Calculated properties

gas-phase dissociation InF3(OMe2)⁺ (in loosely held pieces) → InF3 + Me2O⁺ by ωB97M-V//ωB97X-D3(BJ) (remark: not checked against measurements) → ΔE_diss(0 K) 0.52 eV
gas-phase dissociation InMeF(dmp)⁻ (rearranged) → InMe(dmp)⁻ + F, dmp: 3-dimethylaminopropyl by ωB97M-V//ωB97X-D3(BJ) (remark: not checked against measurements; the ion is at best metastable; a dipole-bound anion wouldn't show in this basis) → ΔE_diss(0 K) 4.48 eV
gas-phase dissociation MoCpBr⁺ → MoCp⁺ + Br by ωB97M-V//ωB97X-D3(BJ) (remark: not checked against measurements) → ΔE_diss(0 K) 3.76 eV
fragmentation pathway [PtOBr2]⁺ → PtOBr + [Br]⁺ (gas phase) by ωB97M-V//ωB97X-D3(BJ) (remark: not checked against measurements; includes a large, rough spin-orbit shift; a ground state's spin is unsure; spin-contaminated) → ΔE_diss(0 K) 3.71 eV
the gas-phase dissociation RhMeF2⁻ → RhF2⁻ + CH3 by ωB97M-V//ωB97X-D3(BJ) (remark: not checked against measurements) → ΔE_diss(0 K) 2.00 eV
gas-phase Br atom loss from CrBr⁺ to form Cr⁺ by ωB97M-V//ωB97X-D3(BJ) (remark: not checked against measurements; includes a large, rough spin-orbit shift) → ΔE_diss(0 K) 1.88 eV
the gas-phase dissociation SF4Cl⁻ → SF3Cl⁻ + F by ωB97M-V//ωB97X-D3(BJ) (remark: not checked against measurements) → ΔE_diss(0 K) 3.97 eV
gas-phase dissociation B(CH2Ph)Cl2⁻ → B(CH2Ph)Cl⁻ + Cl by ωB97M-V//ωB97X-D3(BJ) (remark: not checked against measurements) → ΔE_diss(0 K) 4.63 eV
gas-phase reaction RhCl(PF3)2⁻ → Rh(PF3)2 + Cl⁻ by ωB97M-V//ωB97X-D3(BJ) (remark: not checked against measurements) → ΔE_diss(0 K) 2.66 eV
gas-phase dissociation Si(iPr)F2⁺ → Si(iPr)F⁺ + F by ωB97M-V//ωB97X-D3(BJ) (remark: not checked against measurements) → ΔE_diss(0 K) 6.03 eV
the gas-phase dissociation MoCl2(PMe3)2⁻ → MoCl(PMe3)2⁻ + Cl by ωB97M-V//ωB97X-D3(BJ) (remark: not checked against measurements; a ground state's spin is unsure) → ΔE_diss(0 K) 4.88 eV
the gas-phase dissociation TeO2Cl2⁺ → TeO2Cl + Cl⁺ by ωB97M-V//ωB97X-D3(BJ) (remark: not checked against measurements) → ΔE_diss(0 K) 4.13 eV
the gas-phase dissociation RhOBr2⁻ → RhOBr + Br⁻ by ωB97M-V//ωB97X-D3(BJ) (remark: not checked against measurements) → ΔE_diss(0 K) 2.55 eV
gas-phase cleavage of the parent ion SiOFBr⁺ into the fragment ion SiFBr⁺ and atomic O by ωB97M-V//ωB97X-D3(BJ) (remark: not checked against measurements) → ΔE_diss(0 K) 4.30 eV
gas-phase cleavage of the parent ion GeH2F2⁺ into the fragment ion GeH2F⁺ and atomic F by ωB97M-V//ωB97X-D3(BJ) (remark: not checked against measurements) → ΔE_diss(0 K) 1.54 eV
gas-phase dissociation PhCHO⁻ → Ph + HCO⁻, parent molecule: benzaldehyde by ωB97M-V//ωB97X-D3(BJ) (remark: not checked against measurements) → ΔE_diss(0 K) 4.23 eV
fragmentation pathway [MoOClBr]⁺ → MoOBr + [Cl]⁺ (gas phase) by ωB97M-V//ωB97X-D3(BJ) (remark: not checked against measurements) → ΔE_diss(0 K) 8.17 eV
the gas-phase dissociation SnCp(OH)⁻ (rearranged) → SnCp + OH⁻ by ωB97M-V//ωB97X-D3(BJ) (remark: not checked against measurements) → ΔE_diss(0 K) 2.84 eV
gas-phase dissociation MoMeCl2⁺ → MoMeCl + Cl⁺ by ωB97M-V//ωB97X-D3(BJ) (remark: not checked against measurements) → ΔE_diss(0 K) 8.60 eV
gas-phase dissociation Ir(hfac)(cod)⁺ → Ir(cod) + hfac⁺ (rearranged), cod: 1,5-cyclooctadiene, hfac: hexafluoroacetylacetonato by ωB97M-V//ωB97X-D3(BJ) (remark: not checked against measurements) → ΔE_diss(0 K) 8.07 eV
gas-phase dissociation GaMe2(SiMe3)⁺ → GaMe(SiMe3)⁺ + CH3 by ωB97M-V//ωB97X-D3(BJ) (remark: not checked against measurements) → ΔE_diss(0 K) 1.07 eV
gas-phase formation of SiH3⁻ from Se(SiH3)⁻ by loss of atomic Se by ωB97M-V//ωB97X-D3(BJ) (remark: not checked against measurements) → ΔE_diss(0 K) 4.34 eV
the gas-phase dissociation Sb(OH)2⁺ → Sb(OH)⁺ + OH by ωB97M-V//ωB97X-D3(BJ) (remark: not checked against measurements) → ΔE_diss(0 K) 3.92 eV
gas-phase reaction AgF2⁻ → AgF + F⁻ by ωB97M-V//ωB97X-D3(BJ) (remark: not checked against measurements) → ΔE_diss(0 K) 3.10 eV
gas-phase dissociation GeMe2Br2⁻ → GeMe2Br⁻ + Br by ωB97M-V//ωB97X-D3(BJ) (remark: not checked against measurements) → ΔE_diss(0 K) 2.36 eV
gas-phase dissociation MoCl3(PMe3)⁻ → MoCl3⁻ + PMe3 by ωB97M-V//ωB97X-D3(BJ) (remark: not checked against measurements) → ΔE_diss(0 K) 1.18 eV
gas-phase dissociation HfPhCl3⁺ → HfPhCl2 + Cl⁺ by ωB97M-V//ωB97X-D3(BJ) (remark: not checked against measurements) → ΔE_diss(0 K) 9.39 eV
breakup of free CHF2OCH3⁺ into the CH3⁺ fragment ion and its neutral partner CHF2O, parent molecule: difluoromethyl methyl ether by ωB97M-V//ωB97X-D3(BJ) (remark: not checked against measurements) → ΔE_diss(0 K) 2.67 eV
the gas-phase dissociation NHEt⁻ → MeCH=NH + H⁻, parent molecule: ethylaminyl radical by ωB97M-V//ωB97X-D3(BJ) (remark: not checked against measurements) → ΔE_diss(0 K) 0.88 eV
gas-phase dissociation TaCl5(thf)⁻ → TaCl4(thf) + Cl⁻, thf: tetrahydrofuran by ωB97M-V//ωB97X-D3(BJ) (remark: not checked against measurements) → ΔE_diss(0 K) 2.36 eV
gas-phase reaction RhI(CO)3⁻ → Rh(CO)3 + I⁻ by ωB97M-V//ωB97X-D3(BJ) (remark: not checked against measurements) → ΔE_diss(0 K) 1.38 eV
breakup of free SiH2(OH)⁺ into the OH⁺ fragment ion and its neutral partner SiH2 by ωB97M-V//ωB97X-D3(BJ) (remark: not checked against measurements) → ΔE_diss(0 K) 9.92 eV